DFT results

[r2SCAN+rVV10] orthorhombic RbAg2NbS4 (I222, No. 23): crystallographic density Dx = 4.34 g/cc, decomposition energy ΔEd (compound minus competing phases) = 42 meV/atom, cohesion energy = 4.11 eV per atom
[DFT-r2SCAN] LaMgNF2 (P4/mmm): ΔHf = -2.8 eV per atom
[DFT-PBEsol] trigonal CdSn4Te (P-3m1, No. 164): crystallographic density Dx = 5.66 g/cc, decomposition energy ΔEd (compound minus competing phases) = 118 meV/atom, density of states at the Fermi level = 0.23 per eV per atom
[DFT-r2SCAN] cubic Rh2MnPb (Fm-3m, No. 225), (331) surface plane: surface energy per unit area = 1.4 J m-2
[HSEsol] tetragonal Zn23Be8PtTe32 (P-42m, No. 111): computed VBM–CBM gap = 0.8 eV
[DFT-r2SCAN] orthorhombic CsSi27Sb3 (Pmma, No. 51): ΔHf = 0.0 eV per atom
[DFT-r2SCAN] trigonal GdGaAl34N36 (P3m1, No. 156) (remark: the magnetic order is undecided): largest local moment = 6.79 Bohr magnetons, saturation magnetisation μ_0M_s = 0.11 T, energy advantage of parallel spin alignment over the best alternative arrangement = 0.0 meV per magnetic atom
[DFT-r2SCAN] tetragonal Mn2FeRh4Sb (P4/mmm, No. 123), (001) surface plane: WF = 4.2 eV
[r2SCAN+rVV10] tetragonal Be2CdGe5As2Te2 (P-4m2, No. 115): incompressibility = 66 GPa
[DFT-r2SCAN] monoclinic Cs2TiW2TeO12 (C2/m, No. 12), (011) surface plane: surface energy per unit area = 0.7 J m-2
[DFT-r2SCAN] Nb4O9(O2) (P1): EST (hole) = 0.96 eV, self-trapped hole level depth = 2.06 eV
[DFT-PBEsol] Zr5CN4 (R-3m): average volume per atom = 12 Å^3/atom
[r2SCAN+rVV10] trigonal ordered Ge0.25Si0.75 (P-3m1, No. 164), (0001) surface plane: surface energy per unit area = 1.3 J m-2
[r2SCAN+rVV10] orthorhombic Cs6C32Te9 (Imm2, No. 44): total magnetic moment per atom = 0.0 μB/atom
[PBEsol against the same mixture] Sc6FePd2 (P-62m), compare: mixture: PBEsol energy relative to the mixture of competing phases = 56 meV/atom
[RPBE] orthorhombic LaRh2B2 (Fddd, No. 70), (111) surface plane, slab: large: DFT-RPBE adsorption energy E_ads of H = -0.47 eV, DFT-RPBE adsorption energy E_ads of N = -1.60 eV, ΔE_H* − ΔE_N* (RPBE) = 1.13 eV